Simulation summary

* AlMn2O6(10-10) (P-31m), 16.3 Å film: optPBE-vdW net spin moment 0.56 μ_B/atom